alpha-lithium metagallate [R-3m]
functional: PBEsol
calculated smallest direct gap: 4.179 eV
expt.: LiGaO2 (Pna21): band gap 5.2 eV

HgZn3S4 [P3m1], +2.25% shear strain between [1-100] and [11-20]
functional: HSE06@PBE
calculated band gap: 1.69 eV

Tl₂Fe₂Ge₂O₇ [Ama2]
functional: r2SCAN
largest spin moment on one atom: 3.580 μB

PbSi₄C₅ [R3m], uniaxially strained by -0.5% along [0001]
functional: PBE
volume: 11.9 Å³ per atom

HfWSe₂Te₂, freestanding sheet
functional: r2SCAN+rVV10
remark: doubtful
work function: 5.03 eV

ordered In₁.₅Ga₀.₅O₃ [R3], -2.4% (0001) biaxial strain, out-of-plane dimension fixed
functional: PBEsol
mean electron mass: 0.19 electron masses

ordered Sn₀.₂₅Si₀.₇₅C [P-43m]
functional: GFN1-xTB (tight binding)
remark: without LO-TO splitting
top optical phonon: 727 cm⁻¹

Au₃Cu₃Sn₅In [P3m1]
functional: MACE-MPA-0 (machine-learned potential)
lowest optical phonon at the zone centre (negative if imaginary): 28.70 cm⁻¹

ordered In₀.₅Ga₀.₅N [P3m1]
functional: r2SCAN+rVV10
energy of formation: -0.35 eV per atom

Sn2S3Se [P3m1], at 1 GPa
functional: PBE0@PBE
calculated smallest direct gap: 2.410 eV

CaCu5-type LaCo₅, (11-20)-plane biaxial strain: +1.6%
functional: PBE
net moment: 1.15 μB per atom
expt.: unstrained LaCo5 (CaCu5 type, P6/mmm): saturation moment per atom 1.18 μB (4.2 K)

Sr2NbAgO6 [Fm-3m]
functional: PBE+rVV10L
density of states within about 0.2 eV of the Fermi level: 0.263 states/eV per atom

Ti2Sn3O10 [P42/mnm]
functional: r2SCAN
mean electron mass: 1.00 electron masses

Rh₃Si₂ [P-3m1], (0001)-plane biaxial strain: +2%
functional: LAK
density of states within about 0.2 eV of the Fermi level: 0.241 states/eV per atom
energy relative to the unstrained cell: 10.19 meV/atom
mean in-plane stress, positive in tension: 5.781 GPa

Pb₂HfTiO₆ [P4/mmm]
functional: LDA
remark: doubtful
mean electron mass: 0.73 electron masses

PdCoGaAl [P4mm], under 4 GPa pressure
functional: PBEsol
volume: 12.5 Å³ per atom

ordered Ge₀.₇₅Sn₀.₂₅ [P2₁/m], (001)-plane biaxial strain: +1.6%
functional: optB88-vdW
calculated band gap: 0.00 eV

BST 50/50 [Pmm2], uniaxially strained by +2.25% along [100]
functional: PBEsol
energy relative to the unstrained cell: 4.477 meV/atom
uniaxial stress, positive in tension: 5.237 GPa

Mg₃GeO₄ [Cm]
functional: rev-vdW-DF2
volume: 10.9 Å³ per atom

MgCd₂ZnS₄ [Pm], (001)-plane biaxial strain: +2.4%
functional: r2SCAN+D4
hole mass (harmonic mean over directions): 0.539 m_e
energy relative to the unstrained cell: 7.685 meV/atom
mean in-plane stress, positive in tension: 2.235 GPa

SiGe [P63/mmc]
functional: PET-OMAD-S (machine-learned potential)
shear modulus (Hill average): 27.41 GPa
Young's modulus (Hill average): 73.93 GPa
energy relative to the Imm2 structure: 263.0 meV/atom

MnNiTi₂O₆ [R3], shear strain of +3.38% between the [11-20] and [0001] directions
functional: PBE
mean distance to the nearest neighbour: 1.920 Å
shortest distance from Ni to its first shell of neighbours: 2.055 Å
longest distance from Ni to its first shell of neighbours: 2.169 Å

Re₂Co₂₁B₆ [Fm-3m]
functional: PBE
net moment: 0.64 μB per atom

GeSi₂O₆ [C2]
functional: GW (G0W0 from PBE)
calculated smallest direct gap: 7.891 eV

Pb2ZrTiO6 [Amm2]
functional: PBE
calculated band gap: 2.29 eV

Ga3AlSb4 [R3m]
functional: LAK
remark: doubtful: it includes the strain energy of another functional's geometry
energy of formation: -0.26 eV per atom

Al₂Zr₂O₇ [C2/m]
functional: PBEsol
mean electron mass: 1.11 electron masses

MnFeCoNi₉ [Amm2]
functional: PET-OMat-S (machine-learned potential)
remark: without LO-TO splitting
top optical phonon: 284 cm⁻¹

HfTiBN [R3m], (0001)-plane biaxial strain: -1%
functional: PBE
volume: 11.5 Å³ per atom

NaBiF4 [R-3m]
functional: PET-MAD-S 1.6+D3(BJ) (machine-learned potential)
volume: 14.7 Å³ per atom

tetragonal lanthanum oxide chloride
functional: PBE
lowest optical phonon at the zone centre (negative if imaginary): 100.6 cm⁻¹
mean electronic relative permittivity: 4.296
long-wavelength refractive index (mean over directions): 2.073
birefringence (extraordinary less ordinary index): -0.062

PbPtF₆ [R-3m]
functional: GW (G0W0 from PBE)
calculated smallest direct gap: 4.819 eV